Computed values

Calculations on the band of the bend of OH bonded to Si (mixed with the torsion of OH bonded to Si; symmetric N-C stretch of CH3 bonded to N; the 3rd highest in wavenumber of 3 such; one mode per cell) at the reacting site after the step O-H* + SiMe2(NMe2)2 → O-SiMe(NMe2)2* + CH4 on a-SiO2 (4.1 OH/nm²) (1.5 nm² surface cell) with r2SCAN+rVV10 (remark: such values missed their lab check in r2SCAN+rVV10; one small patch, and a learned potential made the glass; the product may have lower forms) yield a harm. freq. of 951 cm-1.